Computed values

HSE12s run on CaO6Rh2 in P-31m, No. 162 finished: magnetic moment = 0.44 μB per atom
OFR2 run on Nb2Mn in I4/mcm finished: magnetic moment = 0.34 μB per atom
B1WC run on Mn2O6SnZn in R3, No. 146 finished: magnetic moment = 0.80 μB per atom
PBEsol+SOC run on MnSnTaS6 in P3m1 finished: magnetic moment = 0.33 μB per atom
M06-SX run on Cu2MnSe4Si in I-42m, No. 121, +1.6% biaxial strain in the (001) plane, other dimensions held finished: magnetic moment = 0.62 μB per atom
BLYP run on AgFeNi in I4mm, No. 107 finished: magnetic moment = 1.09 μB per atom
mBEEF run on cubic tetranickel nitride finished: magnetic moment = 0.39 μB per atom
PBEsol+SOC run on CaLaPrZn in I4/mmm, No. 139 finished: magnetic moment = 0.68 μB per atom
GGA-PBEsol run on MnNi5 in P2/m, No. 10 finished: magnetic moment = 0.97 μB per atom
BLYP run on Cu2PtTi in P4/mmm, No. 123, on the lattice of HfPtCu2 finished: magnetic moment = 0.27 μB per atom
r2SCAN+SOC run on GeMn2 in P6_3/mmc, No. 194, -0.5% biaxial strain in the (0001) plane finished: magnetic moment = 2.13 μB per atom
optB88-vdW run on B2FeRe in Amm2, No. 38 finished: magnetic moment = 0.40 μB per atom
LDA run on Br2DyH in P6_3/mmc, No. 194 finished: magnetic moment = 1.25 μB per atom
r²SCAN run on Fe2Ni in C2/m finished: magnetic moment = 2.19 μB per atom
LDA run on SrCrF6 in R-3m finished: magnetic moment = 0.25 μB per atom
LDA (VWN) run on CuNiRuTa in Pmmm, No. 47, on the lattice of TaRuPtCu finished: magnetic moment = 0.00 μB per atom
r²SCAN run on AlBiCu2O6 in R3, No. 146 finished: magnetic moment = 0.20 μB per atom
LDA run on FePt4 in I4/m, No. 87 finished: magnetic moment = 0.73 μB per atom
HISS run on HfIn6Sc4Ti in I4/mmm, No. 139 finished: magnetic moment = 0.16 μB per atom
LDA run on Fe3Co2 in Fmmm finished: magnetic moment = 2.12 μB per atom
r²SCAN run on PdNiF6 in R-3, +0.75% shear strain between [0001] and [11-20] finished: magnetic moment = 0.25 μB per atom; vs observed: unstrained PdNiF6 (LiSbF6 type, R-3): saturation moment per atom 0.177 μB (4.2 K, magnetization vs 1/H)
r²SCAN run on Cu2SnGeO6 in Pmm2 (remark: not the ground state) finished: magnetic moment = 0.20 μB per atom
HSE12s run on CaIr2O6 in P-31m, No. 162 finished: magnetic moment = 0.44 μB per atom
PBEsol+SOC run on rhombohedral lanthanum iron oxide in R-3c, No. 167, -2.4% biaxial strain in the (0001) plane finished: magnetic moment = 0.65 μB per atom; vs observed: unstrained LaFeO3 (orthorhombic perovskite, Pnma): saturation moment per atom 0.0088 μB (single crystal, in a saturating field, weak ferromagnetic moment of canted antiferromagnet, bulk)